- cubic AlRu (space group Pm3̄m, #221), O bound to the Al vacancy, O with 2 Al and 2 Ru neighbors, one Ru leaving its site to form the antisite Ru_Al: r2SCAN meta-GGA (remark: rough, from a coarse k-mesh) relaxation volume 2.6 Å³
- cubic Ge (space group Fd3̄m, #227), Pb substituting for Ge at the (111) coherent twin boundary, net charge 0 e: r2SCAN (VASP) relaxation volume (far from the fault) 14.8 Å³
- zinc blende CSi, vacancy–boron defect pair (VC–BSi), charge-state-specific ground-state geometry: r2SCAN meta-GGA (remark: not checked against measurements) relaxation volume (charge +1, Fermi level at the valence band top) -6.5 Å³, relaxation volume (charge +1, Fermi level at the conduction band bottom) -7.0 Å³, slope of the formation energy with tensile biaxial strain in the (001) plane (charge +1, Fermi level at the valence band top) 125 meV/%, slope of the formation energy with tensile strain under uniaxial stress along [110] (charge +1, Fermi level at the valence band top, minimum over orientations) 13 meV/%, slope of the formation energy with tensile strain under uniaxial stress along [110] (charge +1, Fermi level at the valence band top, maximum over orientations) 120 meV/%
- Cu, substitutional scandium dopant (ScCu): RPBE (remark: the same calculation in PBEsol missed its lab check) relaxation volume 9.9 Å³, slope of the formation energy with tensile biaxial strain in the (111) plane -100 meV/%, slope of the formation energy with tensile strain under uniaxial stress along [100] -14 meV/%
- Al, interstitial oxygen atom (Oᵢ), ground-state configuration along the migration path: DFT (PBEsol) (remark: this method missed its lab check) relaxation volume 8.6 Å³
- monoclinic HfO₄Zr (space group Pc, #7), strontium on the hafnium site (SrHf), ordered alloy, ground-state structure in each charge state: DD-r2SCAN (remark: not checked against measurements) relaxation volume (charge 0) 14.5 Å³, slope of the formation energy with tensile biaxial strain in the (001) plane (charge 0) -201 meV/%, slope of the formation energy with tensile strain under uniaxial stress along [100] (charge 0) -86 meV/%
- cubic Y2O3 (space group Ia-3), Cl on O's site, in its lowest form at each charge: DD-r2SCAN (remark: not checked against measurements) relaxation volume (charge -1, Fermi level at the valence band top) 16.6 Å³, relaxation volume (charge -1, Fermi level at the conduction band bottom) 11.9 Å³
- monoclinic GaInO₄Zn (space group P2/m, #10), rhenium on the gallium site (ReGa), cation-ordered supercell, global-minimum configuration found per charge state: HSE06 hybrid DFT (remark: not checked against measurements) relaxation volume (charge +3, Fermi level at the valence band top) 16.3 Å³, relaxation volume (charge +3, Fermi level at the conduction band bottom) 27.4 Å³